At the PBEsol on HSE06 geometries level, a vacancy on the O sublattice (V_{O}) in orthorhombic HfO2 (space group Pca2_1) (charge -1, spin 1/2, on the O site with 4 Hf at a mean 2.18 Å, about C1 symmetry, nucleus: Hf with 6 O at 2.05 to 2.23 Å, 3.22 Å from the atom with the most spin) (remark: hardly checked against measurements for such a metal; the electron may be partly the host's own; the orbital term is left out, and may be large; the isotropic part lacks core polarization) shows an isotropic hyperfine coupling constant of ¹⁷⁷Hf of 12.9 MHz and a dipolar ¹⁷⁷Hf hyperfine coupling constant T (A∥ = a_iso + 2T) of 5.96 MHz.
At the DFT (r2SCAN) level, the antipolar Pbca phase of ZrO2 with Fe substituted on 18.8% of the cation sites and 4.69% of the O sites vacant for charge compensation (stress-free, one quasi-random Zr26Fe6O61 cell) (remark: not checked against measurements) shows a smallest of the three pseudocubic lattice parameters of 5.029 angstrom, a median of the three pseudocubic lattice parameters of 5.081 angstrom and a long-axis lattice parameter of the pseudocubic cell of 5.225 angstrom.
According to a collision-limit estimate on ωB97M(2)//PBE0-D3(BJ), the gas-phase reaction Co(CO)2(NO)(NMe3) → Co(CO)(NO)(NMe3) + CO (remark: not checked against measurements; the functionals disagree widely) has a log10(k∞,max/s⁻¹) at 200 °C of -2.0, a log10(k∞,max/s⁻¹) at 300 °C of 1.6 and a log10(k∞,max/s⁻¹) at 400 °C of 4.1.
At the transition-state theory on r²SCAN+rVV10 level, the reaction Si-O + HF → Si-F + H-O of one molecule with one Si-O bond in BPSG oxide with atomic ratios B/Si = 3/14 and P/Si = 2/14 (simulation cell Si28B6P4O75) (at one 1.61 Å bond picked as typical, with the attacked Si bonded to 4 O, and the leaving O to 2 Si at an angle of 150° to the bond) (remark: not checked against measurements; the glass is a bond-switching model; no tunnelling or back reaction) shows a base-10 logarithm of the ZPE-inclusive rate prefactor in s⁻¹ at 25 °C of 12.6, a log10 of the rate constant in s⁻¹ from the pre-reaction complex at 400 °C of 1.3, a reaction rate per bond at 400 °C in equilibrium with a gas reservoir at 1 bar (log10 of the value in s⁻¹) of -2.1, a base-10 logarithm of the ZPE-inclusive rate prefactor in s⁻¹ at 400 °C of 11.9, a log10 of the rate constant in s⁻¹ from the pre-reaction complex at 900 °C of 5.6 and a reaction rate per bond at 900 °C in equilibrium with a gas reservoir at 1 bar (log10 of the value in s⁻¹) of 1.1.
According to optB88-vdW//rev-vdW-DF2, IrF(ads) → Ir(ads) + F(ads) on I-covered Ir(111) (2.9 I atoms/nm²) (1.03 nm² cell) (remark: this method puts whole depositions too far uphill) has an energy of reaction with all species adsorbed separately of 0.72 eV.
At the r²SCAN-D4/SMD//B3LYP-D4 level, the aqueous cleavage of the Sn-O bond of Sn(CH3)(OH)2-OSn(OH)2CH3 (a cluster model of a tin-oxo resist) by water (3 further explicit waters, in pure water, hydrolysis) (remark: this method missed its lab check; includes the metal's uptake of water; the metal may hold too few waters; forms with a further bridge, which can be much lower, were left out) shows a ΔG of the reactant complex vs. separated reactants (25 °C) of -2.6 kJ/mol, a free energy change from the separate reactants to the Sn-O bond-breaking transition state at 25 °C of 12.6 kJ/mol and a free energy of the product complex with respect to the isolated reactants at 25 °C of 2.7 kJ/mol.
At the harmonic transition-state theory on RPBE//rev-vdW-DF2 level, the TiCl4* + AlH2* ⟶ AlH2Cl* + TiCl3* step at the Al-terminated γ-TiAl (110) slab (remark: a bond is so stretched that an adsorbate may be little more than its pieces; may include the slab's own magnetism) shows a log₁₀(k_−1/s⁻¹), reverse step, per site with θ = 1 for each reacting adsorbate, T = 300 °C of 7.8.
At the PBE0-D3(BJ)//ωB97X-D3(BJ) level, the gas-phase dissociative electron attachment e⁻ + MnOF → MnF + O⁻ (remark: not checked against measurements) shows a thermochemical threshold Eth(0 K) of 2.59 eV.